DFT results

Formula  Space group  Case  Theory  Remark  Result
Zr6AuSn2  P31m  neutral Sn-on-Zr antisite (4-fold site), 27-atom cell  hybrid DFT (HSE06)  -  density of states within about 0.4 eV of the Fermi level 0.609 states/eV per atom
MoRh2Al  P4/mmm  neutral Mo vacancy, 32-atom cell, from the pure elements  TM  doubtful: it includes the strain energy of another functional's geometry  formation energy 3.53 eV
In2Ga2P3As  Amm2  -  hybrid DFT (HSE06)  -  calculated widest gap near the Fermi level 1.414 eV; calculated gap between filled and empty levels 1.414 eV
CrRh3(1 1 1)  Pm-3m  8.6 Å thick film  r2SCAN+rVV10  -  work function 4.84 eV
LuCoH3  Cmcm  neutral H vacancy (4-fold site), 30-atom cell, from the pure elements  DFT (PBEsol)  -  formation energy 0.97 eV
Cs2MgSnTe4(1 0 0)  I-42m  4.5 Å thick film  PBEsol+D3(BJ)  -  electron affinity 3.46 eV
HfV2P(1 0 0)  Cmcm  8.3 Å thick film  BEEF-vdW  -  density of states within about 0.2 eV of the Fermi level 0.848 states/eV per atom
YCuO3  Pnma  Hf_Y, sublattice concentration 1/8  GAM  doubtful  net spin moment of the cell 0.252 μB; largest spin moment on one atom 0.017 μB